triclinic copper niobate(100) surface in P1̄, no. 2 (3.6 Å thick) was studied in GGA-PBEsol (remark: not the ground state), where its surface energy σ equals 0.59 J/m². Within r2SCAN+D3(BJ), rhombohedral Y₄RuIr₂(0001) surface in R3̄m, no. 166 (15.5 Å thick) is found to have a surface energy σ of 1.15 J/m². vacancy-ordered double perovskite rubidium hexabromopalladate(110) surface (10.9 Å thick) was studied in CHGNet 0.3.0+D3(BJ) (machine-learned potential), where its surface energy σ equals 0.25 J/m². The (001) surface of Ba2VO4 in I4/mmm (6.6 Å film) was studied in GGA-PBEsol, where its surface energy σ equals 0.36 J/m². Within TM, the (10-10) surface of HfNiAuAl in P-3m1 (7.3 Å film) (remark: doubtful: it includes the strain energy of another functional's geometry) is found to have a surface energy σ of 2.50 J/m². Within GGA-PBEsol, the (110) surface of Mn4CoAl5 in P4/mmm (7.8 Å film) is found to have a surface energy σ of 2.25 J/m². cubic CoPTe(001) surface in P2₁3, no. 198 (8.6 Å thick) was studied in LDA (remark: doubtful: it includes the strain energy of another functional's geometry), where its surface energy σ equals 1.14 J/m². tetragonal Li₂MgTiO₄(100) surface in I4̄m2, no. 119 (10.1 Å thick) was studied in MACE-MPA-0 (machine-learned potential), where its surface energy σ equals 0.63 J/m². orthorhombic indium diiodide(001) surface in Pnna, no. 52 (11.0 Å thick) was studied in HSE, where its surface energy σ equals 0.02 J/m². cubic HfAgCuIn(110) surface in F4̄3m, no. 216 (6.9 Å thick) was studied in PET-OMAD-S (machine-learned potential), where its surface energy σ equals 1.26 J/m². The (100) surface of TaW3Mo4 in Immm (7.9 Å film) was studied in r²SCAN, where its surface energy σ equals 3.82 J/m². Within r2SCAN+SOC, the (110) surface of Zr3In2Al in P4/mmm (4.4 Å film) (remark: doubtful: it includes the strain energy of another functional's geometry) is found to have a surface energy σ of 1.45 J/m². orthorhombic BaYAgSe₃(110) surface in Cmcm, no. 63 (12.1 Å thick) was studied in HSE, where its surface energy σ equals 0.55 J/m². Within MACE-MPA-0 (machine-learned potential), the (001) surface of CrAl2 in I41/amd (17.3 Å film) is found to have a surface energy σ of 1.48 J/m². orthorhombic CaPd₂Sn(010) surface in Pmmn, no. 59 (10.2 Å thick) was studied in r²SCAN, where its surface energy σ equals 1.12 J/m². Within HSE, orthorhombic HfCoGe(001) surface in Pnma, no. 62 (10.7 Å thick) (remark: doubtful: it includes the strain energy of another functional's geometry) is found to have a surface energy σ of 2.75 J/m². Within HSE, tetragonal VCu₂(110) surface in I4/mmm, no. 139 (8.8 Å thick) (remark: doubtful: it includes the strain energy of another functional's geometry) is found to have a surface energy σ of 1.99 J/m². triclinic ZnVO₃(001) surface in P1̄, no. 2 (19.9 Å thick) was studied in GGA-PBEsol, where its surface energy σ equals 0.48 J/m². Within r²SCAN, trigonal TlMnVCl₆(112̄0) surface in P312, no. 149 (9.5 Å thick) (remark: doubtful: the reference from which the result counts may be unsound) is found to have a surface energy σ of 0.16 J/m². Within HSE, trigonal Ti₃WAl₂C₂(112̄0) surface in P3m1, no. 156 (7.5 Å thick) (remark: doubtful: it includes the strain energy of another functional's geometry) is found to have a surface energy σ of 2.78 J/m². Within optPBE-vdW, tetragonal HfNb₂VC₄(100) surface in I4/mmm, no. 139 (4.4 Å thick) (remark: doubtful: it includes the strain energy of another functional's geometry) is found to have a surface energy σ of 1.72 J/m². Within r²SCAN, rhombohedral AuBi₂Sb(101̄0) surface in R3̄m, no. 166 (11.2 Å thick) is found to have a surface energy σ of 0.46 J/m². orthorhombic La₃ScO₆(010) surface in Amm2, no. 38 (9.3 Å thick) was studied in r2SCAN+D3(BJ), where its surface energy σ equals 1.69 J/m². The (0001) surface of EuCd2Sb2 in P-3m1 (14.9 Å film) was studied in HSE (remark: doubtful: it includes the strain energy of another functional's geometry), where its surface energy σ equals 0.36 J/m².